DFT results

Q: What does r2SCAN+rVV10 give for a film of hexagonal Dy(0001) on orthorhombic SnS(100) (remark: this method failed a lab check: work of separation)?
A: The work of separation is 2.41 J/m².

Task: estimate the r2SCAN+rVV10 result for RuAl(110) on a Zr-terminated CaZrO₃(010) substrate.
Answer: spacing 1.49 Å

Task: estimate the HSE result for the tetragonal CdSnP₂(100)/chalcopyrite MgGeAs₂(100) heterointerface, coincidence cell 2 (remark: not checked against measurements).
Answer: valence offset (film less substrate) -0.04 eV and conduction offset (film less substrate) -0.36 eV

Q: What does r²SCAN give for amorphous Hf0.8Sm0.2O1.9 on GaN (remark: a learned potential made the glass)?
A: The insulator density is 8.868 g/cm³ and the insulator's optical permittivity is 4.170.

Task: estimate the r²SCAN result for Hf on In₂AsP(001).
Answer: interface energy -1.00 J/m²

Q: What does r2SCAN+rVV10 with HSE06 band edges give for monolayer WS₂ contacted by Al(100) (remark: this method failed a lab check: a barrier's change between two contacts, against spectra)?
A: The electron barrier is 0.643 eV and the hole barrier is 1.423 eV.

Q: What does r²SCAN give for Pb₃La on an amorphous Al₂O₃ substrate (remark: a learned potential made the glass; this method failed a lab check: effective work function on HfO₂)?
A: The effective work function is 3.720 eV.

Task: estimate the r2SCAN+rVV10 with HSE06 band edges result for the tetragonal HfO₂(100)/TiO₂(110) (P4₂/mnm) heterointerface.
Answer: valence offset (film less substrate) -0.46 eV and conduction offset (film less substrate) 2.47 eV

Q: What does r²SCAN give for amorphous Y₀.₉Ge₀.₁O₁.₅₅ on top of GaN (remark: a learned potential made the glass)?
A: The insulator density is 4.911 g/cm³ and the insulator's optical permittivity is 3.689.

Task: estimate the HSE result for interstitial sodium at the interface of Si₀.₅Ge₀.₅ grown on (110)-oriented silicon (1.19×10¹⁴ per cm²) (remark: the alloy is an ordered stand-in).
Answer: energy relative to the main interface site (as an interstitial, in the interior of Si) 0.26 eV, energy relative to the main interface site (as an interstitial, in the interface) 0.00 eV and energy relative to the main interface site (as an interstitial, in the interior of Si0.5Ge0.5) -0.01 eV

Task: estimate the r2SCAN+rVV10 result for I4/m Nb4N5(100) on Pmmn Cu3Ge(001).
Answer: work of separation 1.78 J/m², shortest distance across 1.96 Å and contact potential -1.37 eV

Q: What does r2SCAN with HSE06 band edges give for TiSi on AlGaN2(10-10) (remark: this method failed its lab check)?
A: The electron barrier is 1.64 eV and the hole barrier is 2.55 eV.

Task: estimate the r²SCAN result for largely disordered LaZr on an amorphous Al₂O₃ substrate, with 4.5 O/nm² at the interface (remark: a learned potential made the glass; this method failed its lab check).
Answer: effective work function 3.244 eV

Q: What does r²SCAN give for crystalline ZrAlN2 on amorphous ZrO2 with 7 O/nm² between them (remark: a learned potential made the glass)?
A: The work function of the parted electrode is 5.803 eV.

Q: What does r²SCAN give for Au₃Cu on Ge(001)?
A: The interface energy is 0.57 J/m².

Task: estimate the r²SCAN result for TiN on AlGaN₂(0001).
Answer: interface energy 1.03 J/m²